Within DFT-r2SCAN, CaPd4CuSn2 [R-3m] is found to have a mean Bader charge (Ca) of 1.40 e, a mean Bader charge (Pd) of -0.64 e, a mean Bader charge (Cu) of 0.24 e and a mean Bader charge (Sn) of 0.45 e.